ZrMo$_{5}$ [C2/m] by DFT (r2SCAN) => resistivity–mean free path product along the worst axis 11.8 ×10⁻¹⁶ Ω m²